First-principles data

Within r²SCAN, orthorhombic CrMnP in Pnma, orthorhombic is found to have a largest spin moment within a sphere of 2.68 μB and a best other order less best altermagnet of -0.7 meV per magnetic atom. cubic Y4Rh7Si6 in Im-3m, cubic was studied in r²SCAN, where its unscreened plasma energy of free electrons equals 2.64 eV, its lowest plasmon equals 17.43 eV, its sunlight absorbed by an opaque piece equals 50 %, its daylight through a 10 nm film equals 21 % and its mean interband ε2 from 800 to 2500 nm equals 22. Within r²SCAN, trigonal Ca2Cu7Al12 in P-3, trigonal is found to have a resistivity times mean free path along worst axis of 20.1 ×10⁻¹⁶ Ω m². Sc2PtAu in Pmc21 was studied in r²SCAN, where its permittivity at 633 nm (ε1) equals 0.58 and its permittivity at 633 nm (ε2) equals 16. orthorhombic KAgPO4 in Pna21, orthorhombic was studied in r²SCAN, where its hole mass (along c) equals 1.3 m_e, its hole mass (along b) equals 24 m_e and its hole mass (along a) equals 24 m_e. C11H9Cl2NO2 in P-1 was studied in r2SCAN+rVV10, where its electron density of states mass equals 4.0 m_e, its effective density of conduction states at 300 K equals 2e+20 per cm³, its distance to the next conduction band equals 0.08 eV, its hole mass equals 7.5 m_e, its hole density of states mass equals 5.7 m_e and its effective density of valence states at 300 K equals 3.4e+20 per cm³. Within r²SCAN, monoclinic Bi25VO40 in C2, monoclinic is found to have a computed band gap with spin-orbit coupling of 2.09 eV. hexagonal CaAl3 in P63/mmc, hexagonal was studied in r²SCAN, where its wavelength (dip in reflectance) equals 610 nm and its reflectance (dip in reflectance) equals 64 %.